DFT results

formula  space group  system  method  energy difference ΔE with respect to the unstrained lattice [meV atom⁻¹]  average in-plane stress (tensile positive) [GPa]
CoAg  P-6m2  -1% biaxial strain in the (11-20) plane  MACE-MPA-0 (machine-learned potential)  1.727  -1.863